Computed values

the second intermediate in the aqueous cleavage of the Si-N bond of Si(NH2)2(OH)-NHSiH3 (a cluster model of silicon nitride) by water (helped by ethylenediamine) (3 further explicit waters, etchant at 1 mol/L, associative path; at this point: adduct) was studied in B3LYP-D4/C-PCM, where its Si–N distance to the leaving group equals 1.743 Å.
Within B3LYP-D4/C-PCM, the third transition state in the aqueous cleavage of the Si-N bond of Si(NH2)(OH)2-NHSiH3 (a cluster model of silicon nitride) by water (3 further explicit waters, in pure water, associative path; at this point: H transfer) is found to have a Si–N distance to the leaving group of 2.021 Å and a modulus of the imaginary frequency ω_i of 608 cm-1.
the reactant complex of the gas-phase reaction Si(CH3)2(N(CH3)2)2 + B(OH)(OSiH3)2 → Si(CH3)2(N(CH3)2)(OB(OSiH3)2) + HN(CH3)2 (singlet; second reactant: a molecular model of boron's hydroxyl; surface modeled: silica) was studied in ωB97X-D3(BJ), where its Si-N bond length (bond that breaks during the reaction) equals 1.77 Å, its Mayer bond order of the Si–N bond broken in the reaction equals 0.91, its H-O bond length (bond that breaks during the reaction) equals 1.00 Å, its Mayer bond order of the H–O bond broken in the reaction equals 0.84, its silicon–oxygen distance for the bond that the reaction forms equals 3.84 Å and its Si–O Mayer BO (bond made in the reaction) equals 0.00.
the third intermediate in the aqueous cleavage of the Si-N bond of SiF3-N(SiH3)2 (a cluster model of silicon nitride) by NH2O⁻ (3 further explicit waters, etchant at 1 mol/L, associative path; at this point: adduct) was studied in B3LYP-D4/C-PCM, where its Si–N distance to the leaving group equals 1.754 Å, its Si–O bond distance (new bond) equals 1.664 Å and its angle between the newly formed bond and the leaving-group bond equals 123 degrees.
the intermediate in the aqueous cleavage of the Si-N bond of Si(NHSiH3)3-NH2 (a cluster model of silicon nitride) by water (helped by F⁻) (3 further explicit waters, etchant at 1 mol/L, associative path; at this point: adduct) was studied in B3LYP-D4/C-PCM, where its Si–N distance to the leaving group equals 2.153 Å, its Si–O bond distance (new bond) equals 1.680 Å and its angle between the newly formed bond and the leaving-group bond equals 85 degrees.
the fifth transition state in the aqueous cleavage of the Si-N bond of Si(NH2)F2-N(SiH3)2 (a cluster model of silicon nitride) by OH⁻ (3 further explicit waters, etchant at 1 mol/L, associative path; at this point: Si-N breaks) was studied in B3LYP-D4/C-PCM, where its Si–N distance to the leaving group equals 2.490 Å and its modulus of the imaginary frequency ω_i equals 104 cm-1.
Within B3LYP-D4/C-PCM, the third transition state in the aqueous cleavage of the Si-N bond of SiF3-NHSiH3 (a cluster model of silicon nitride) by water (helped by H2PO4⁻) (3 further explicit waters, etchant at 1 mol/L, associative path; at this point: Si-O forms) is found to have a Si–N distance to the leaving group of 1.938 Å, a modulus of the imaginary frequency ω_i of 94 cm-1, a Si-O distance (forming bond) of 2.769 Å and an angle between the incoming and leaving groups at the reaction center of 89 degrees.
the first transition state for Si-N bond breaking in silicon nitride wet etching (cluster model Si(NHSiH3)2(OH)-NHSiH3, aqueous, H2O attack assisted by H2SO4) (3 further explicit waters, etchant at 1 mol/L, its parts already together, associative path; at this point: Si-O forms) was studied in B3LYP-D4/C-PCM, where its Si–N distance to the leaving group equals 1.873 Å, its modulus of the imaginary frequency ω_i equals 48 cm-1, its Si-O distance (forming bond) equals 2.598 Å and its angle between the incoming and leaving groups at the reaction center equals 176 degrees.
the second TS in the aqueous Si-N bond-breaking reaction between H3PO4 and the Si(NH2)3-NHCH3 cluster model of SiCN (3 further explicit waters, etchant at 1 mol/L, associative path; at this point: H transfer) was studied in B3LYP-D4/C-PCM, where its Si–N distance to the leaving group equals 1.936 Å and its modulus of the imaginary frequency ω_i equals 1104 cm-1.
SiF3-NHSiH3 (silicon nitride cluster model) + H2PO4⁻ in water at the first intermediate of Si-N cleavage (3 further explicit waters, etchant at 1 mol/L, associative path; at this point: adduct) was studied in B3LYP-D4/C-PCM, where its Si–N distance to the leaving group equals 1.714 Å, its Si–O bond distance (new bond) equals 1.695 Å and its angle between the newly formed bond and the leaving-group bond equals 122 degrees.
Within B3LYP-D4/C-PCM, the seventh intermediate in the aqueous cleavage of the Si-N bond of Si(NH2)3-NHSi(OH)3 (a cluster model of silicon nitride) by water (helped by H3PO4) (3 further explicit waters, etchant at 1 mol/L, associative path; at this point: adduct) is found to have a Si–N distance to the leaving group of 1.745 Å, a Si–O bond distance (new bond) of 1.680 Å and an angle between the newly formed bond and the leaving-group bond of 116 degrees.
Within B3LYP-D4/C-PCM, the fourth transition state in the aqueous cleavage of the Si-N bond of SiF3-NHSiH3 (a cluster model of silicon nitride) by water (helped by H2PO4⁻) (3 further explicit waters, etchant at 1 mol/L, associative path; at this point: H transfer) is found to have a Si–N distance to the leaving group of 1.958 Å and a modulus of the imaginary frequency ω_i of 759 cm-1.
Within B3LYP-D4/C-PCM, the second intermediate in the aqueous cleavage of the Si-N bond of Si(NH2)2(OH)-NHSiH3 (a cluster model of silicon nitride) by HCl (3 further explicit waters, etchant at 1 mol/L, its parts already together, associative path; at this point: adduct) is found to have a Si–N distance to the leaving group of 2.017 Å.
Within B3LYP-D4/C-PCM, the third transition state in the aqueous cleavage of the Si-N bond of Si(NH2)2-NH in the ring Si(NH2)2NH(SiH2NH) (a cluster model of silicon nitride) by H3PO4 (3 further explicit waters, etchant at 1 mol/L, associative path; at this point: Si-N breaks) is found to have a Si–N distance to the leaving group of 2.541 Å and a modulus of the imaginary frequency ω_i of 124 cm-1.
Within B3LYP-D4/C-PCM, the intermediate in the aqueous cleavage of the Si-N bond of Si(OH)3-N(SiH3)2 (a cluster model of silicon nitride) by OH⁻ with N(CH3)4⁺ (3 further explicit waters, etchant at 1 mol/L, its parts already together, associative path; at this point: adduct) is found to have a Si–N distance to the leaving group of 1.773 Å.
Within B3LYP-D4/C-PCM, the second transition state in the aqueous cleavage of the Si-N bond of Si(NH2)2F-NHSiH3 (a cluster model of silicon nitride) by water (1 further explicit water, in pure water, associative path; at this point: H transfer) is found to have a Si–N distance to the leaving group of 1.924 Å and a modulus of the imaginary frequency ω_i of 359 cm-1.